ωB97M-V/SMD//B3LYP-D4 with no outer waters run on [Fe(C3H4N2)2(H2O)4]²⁺ in aqueous solution, octahedral, quintet, ligand bound by 2 ring N, protonated at ring N ×2; ligand, in any protonation state: imidazole finished: lowest Wiberg bond order from Fe to the ligand's ring N = 0.21, highest Wiberg bond order from Fe to the ligand's ring N = 0.23, iron–water Wiberg bond order (WBO) = 0.14